half-Heusler YNiBi (F-43m), (110) surface, 9.0 Å film | DFT-HSE06 | ionization potential (IP) 3.5 eV
Mg2STe (Cm), (010) surface, 4.3 Å film | PW91 | E_vac − E_CBM 3.0 eV
VTaN2 (P-6, no. 174) | DFT-r2SCAN (remark: doubtful: it includes the strain energy of another functional's geometry) | enthalpy of formation -1.3 eV per atom
Fe2P-type Pt2Ge, (10-10)-oriented surface, 11.9 Å thick layer | PW91 (remark: doubtful: it includes the strain energy of another functional's geometry) | E_surf 1.2 J m⁻²
Zr2LaKO6 (I-42m, no. 121) | MACE-MPA-0 (machine-learned potential) | mean atomic volume 14 A^3/atom
MoBiN3 (P4mm, no. 99) | rev-vdW-DF2 | unit-cell edge length a 3.851 angstrom | unit cell dimension c 4.820 angstrom | crystallographic density Dx 8.062 g/cm3 | average distance from each atom to its closest neighbor 1.982 angstrom | average layer spacing d_avg 4.819 angstrom
φ-In2Ag (I4/mcm, no. 140) | DFT (LDA) | near-Fermi-level density of states (DOS, window half-width ≈ 0.4 eV) 0.388 states/eV per atom
Hf6C5 (C2/m, no. 12) | DFT-r2SCAN | unit-cell edge length a 5.691 angstrom | unit-cell parameter b 9.837 angstrom | unit cell dimension c 5.691 angstrom | β (conventional cell) 109.5 degrees
ordered AlP0.6As0.4 (Imm2, no. 44), (1 0 0)-oriented surface, 5.9 Å thick layer | DFT-PBE | E_vac − E_CBM 5.1 eV
ordered Mg0.5Hg0.5Te (R3m, no. 160) | PET-OMAD-S (machine-learned potential) | mean atomic volume 34 A^3/atom
SnZnBeGeP4 (I-4, no. 82), (1 0 0)-oriented surface, 10.8 Å thick layer | DFT-r2SCAN | E_vac − E_CBM 4.9 eV
BiSbTe3 (C2/m, no. 12), 2D form, thickness 1 layer | HSE06@PBE | ionization potential (IP) 5.2 eV
SnTiS3Se (P3m1, no. 156), neutral S_{i} defect, 24-atom host supercell, chemical potentials taken from the elemental phases | DFT (LDA) (remark: doubtful: it includes the strain energy of another functional's geometry) | defect formation enthalpy ΔHf 1.1 eV
Ge3C (P-4m2, no. 115), (1 0 0)-oriented surface, 9.1 Å thick layer | DFT-PBEsol | E_vac − EF 4.6 eV
epsilon-SnAg3 (Pmmn, no. 59), (1 0 0)-oriented surface, 9.5 Å thick layer | WC (remark: doubtful: it includes the strain energy of another functional's geometry) | E_surf 0.7 J m⁻²
BiSbSe3 (R3m, no. 160), 2D form, thickness 1 layer | DFT (LDA) | E_vac − E_CBM 5.1 eV
LaAu (Cmcm), (010) surface, 5.7 Å film | DFT-PBE (remark: doubtful: it includes the strain energy of another functional's geometry) | E_surf 0.9 J m⁻²
Al4PAs2Sb (P3m1, no. 156), neutral V_{As} defect (site 1 of 2), 32-atom simulation cell | HSE06+D3(BJ) | theoretical gap between the highest occupied and lowest unoccupied levels 0.000 eV
GaAl4InN6 (Pm, no. 6) | DFT-PBE | average distance d_avg from Ga to the 4 nearest atoms 1.982 angstrom | average distance d_avg from Al to the 4 nearest atoms 1.923 angstrom
TiZrSr2O6 (I4/m, no. 87), (1 0 0)-oriented surface, 8.5 Å thick layer | SevenNet-0 (machine-learned potential) | E_surf 0.9 J m⁻²
NbNO (I41md, no. 109), (1 1 0)-oriented surface, 5.6 Å thick layer | MACE-MPA-0 (machine-learned potential) | E_surf 1.1 J m⁻²
Zn2Hg5Cd3Te10 (P1, no. 1) | PET-OMAD-S (machine-learned potential) | bulk modulus K 42 GPa
SbBr3 (C2/m, no. 12), 2D form, 4L | PBE+D3 | E_vac − E_CBM 4.3 eV
ZnMgSr4N4 (Cmmm, no. 65), (1 0 0)-oriented surface, 8.1 Å thick layer | DFT (LDA) | ionization potential (IP) 2.8 eV
ZnHg2Mg2Te5 (Cm, no. 8) | DFT-PBEsol | shortest interatomic distance 2.630 angstrom
wurtzite MgS (P63mc, no. 186), (10-10)-oriented surface, 13.9 Å thick layer | DFT-r2SCAN | average distance from each atom to its closest neighbor 2.399 angstrom | slab thickness between the outermost nuclei 11.84 angstrom | shortest interatomic distance 2.317 angstrom
fcc Cu, (1 1 0)-oriented surface, 7.6 Å thick layer | PBEsol+D3(BJ) | near-Fermi-level density of states (DOS, window half-width ≈ 0.2 eV) 0.343 states/eV per atom
L12 FePd3 (Pm-3m, no. 221), (1 1 1)-oriented surface, 6.6 Å thick layer | DFT-PBEsol | average distance from each atom to its closest neighbor 2.652 angstrom | slab thickness between the outermost nuclei 4.412 angstrom | shortest interatomic distance 2.620 angstrom
CdZnS2 (R3m), (11-20) surface, 5.9 Å film | DFT-PBEsol | E_surf 0.5 J m⁻²
nitratine (NaNO3) (R-3c, no. 167), F_{O} defect, x_F = 8.33% | DFT (LDA) | total magnetization of the cell 1 μB | highest spin moment of any atom 0.462 μB
Hg2MgTe3 (P3m1), neutral O interstitial, 24-atom cell | DFT-PBEsol | maximum host-atom displacement Δr_max 0.923 angstrom
AlGa3P2As2 (Pmm2, no. 25), Cd_{Ga} defect (site 1 of 3), x_Cd = 16.7% | DFT-PBE | unit-cell edge length a 3.950 angstrom | unit-cell parameter b 4.012 angstrom | unit cell dimension c 11.49 angstrom | mean distance between the dopant and its 4 nearest neighbours 2.592 angstrom | relative variation of the volume per atom 2.462 %